* ordered Mg0.25Cd0.75Te in P3m1: MACE-MPA-0 (machine-learned potential) lowest optical-branch frequency at the BZ center (negative for an imaginary mode) 23.63 1/cm
* YPdZnSi2 in I-4m2: DFT-LDA near-Fermi-level density of states (DOS, window half-width ≈ 0.2 eV) 0.198 states/eV per atom
* Pb3SnS4 in R-3m, at 6 GPa: DFT (PBEsol) lowest optical-branch frequency at the BZ center (negative for an imaginary mode) 49.47 1/cm
* Nb10GaGe in C2/m: WC calculated electronic band gap 0.00 eV